r2SCAN meta-GGA predicts that Y4SnTe4 (space group C2/m) (+1.5% biaxial strain in the (100) plane) has a volume of 33.8 Å3/atom.

MACE-MPA-0 (machine-learned potential) gives Ta4WC4 (tantalum tungsten carbide) (space group I4/m) a volume of 12.0 Å3/atom.